First-principles data

| compound | space group | system | functional | remark | result |
|---|---|---|---|---|---|
| tetragonal Sr4Ca4Si3Ge | I4mm | - | HSE06 | doubtful: it includes the strain energy of another functional's geometry | ΔE_mix vs. P4/nmm SrCaGe and P4/nmm SrCaSi 0.027 meV per atom |
| MgCd2Se3 | Imm2 | (010) surface, 6.4 Å film | HSE06 | - | calculated energy band gap 2.8 eV |
| ReAl12 | Im-3 | - | PET-OMAD-S (machine-learned potential) | - | volume per atom 16 A^3/atom |
| orthorhombic CuGe3As4 | Pmn21 | (010) surface plane, thickness t = 13.3 Å | LDA | - | E_vac − E_F 4.8 eV |
| HfPtS2Se2 | P-3m1 | Br substituting for Se, 1 in 8 | HSE06 | doubtful | total magnetization of the cell 1 Bohr magnetons |
| trigonal Rh2Au3Zn4 | P-3m1 | (10-10) surface plane, thickness t = 7.4 Å | r2SCAN | - | mean distance to the closest neighbouring atom 2.551 Å; separation of the film's two opposite outermost atomic planes 6.213 Å; minimum interatomic distance 2.512 Å |
| triclinic SrAg2SnS3Se | P1 | neutral Ag vacancy (site 2 of 2), supercell size: 32 atoms | r2SCAN | - | average displacement of first-nearest-neighbor atoms away from the defect site 0.030 Å; greatest distance moved by any host atom 0.368 Å |
| monoclinic Sn2TiTe2Se4 | C2/m | - | r²SCAN+rVV10 | doubtful: it includes the strain energy of another functional's geometry | ΔE_mix vs. P-31m Sn2TiSe6 and P-31m Sn2TiTe6 14.82 meV per atom |
| tetragonal Ta2Si | I4/mcm | Bi-on-Si substitution, site fraction 1/8 | PET-MAD-S 1.6 (machine-learned potential) | - | energy of substitution 4.9 eV |
| rhombohedral CsBrF6 | R-3m | - | vdW-DF | doubtful | effective mass of electrons 3.17 m_e |
| hexagonal TiS | P-6m2 | I-on-S substitution, site fraction 1/27 | PBEsol | - | energy of substitution 3.6 eV |
| CuC4NH3I | P-1 | - | r²SCAN+D3(BJ) | - | effective mass of electrons 2.17 m_e |
| tetragonal Mn2FePdCo2 | P4mm | - | PBEsol+DMFT | - | calculated energy band gap 0.0 eV |
| tetragonal La2Ag3GaAl4 | P-4m2 | Pb-on-Ga substitution, site fraction 1/4 | r²SCAN+SOC | doubtful: it includes the strain energy of another functional's geometry | energy of substitution 0.6 eV |
| hexagonal MoSTe | P-6m2 | Se-on-S substitution, site fraction 1/8 | r²SCAN+rVV10 | - | unit-cell edge length a 3.355 Å; lattice parameter c 13.38 Å; average bond length at the dopant site (3 nearest neighbors) 2.566 Å; relative variation of the volume per atom 0.894 % |
| D03 Mn3Si | - | As-on-Si substitution, site fraction 1/8 | r2SCAN | doubtful: the cells may be in different spin or electronic states, so their differences needn't come from the stated change | DOS near E_F (about ±0.4 eV) 0.549 states/eV per atom; electron spin polarization in an energy window around E_F 98.48 %; total magnetization of the cell 9 Bohr magnetons; largest atomic spin magnetic moment 3.147 Bohr magnetons |